First-principles data

| Compound | Space group | Method | Remark | Formation energy per atom [eV per atom] |
|---|---|---|---|---|
| Mg₆S₂SeTe₃ | P3m1, #156 | DFT (PBEsol) | - | -1.04 |
| AgCuF6 | P312 | LAK | doubtful: it includes the strain energy of another functional's geometry | -1.49 |
| Cu₁₁Ir | C2/m, #12 | BLYP | - | 0.02 |
| AlGa₂In₄P₇ | R3m, #160 | r2SCAN meta-GGA | - | -0.43 |
| CuZn₃Ru₄V₄ | I4mm, #107 | DFT-LDA | doubtful: it includes the strain energy of another functional's geometry | -0.24 |
| CoCuNb | P6₃/mmc, #194 | SevenNet-l3i5 (machine-learned potential) | doubtful: it relaxed to a cell whose proportions differ from the given one's by over 8% | -0.01 |
| AuPd₃Mg₄ | R3̄m, #166 | optB88-vdW | - | -0.76 |
| NiRuAuSi₃ | Pm, #6 | TM | doubtful: it includes the strain energy of another functional's geometry | -0.37 |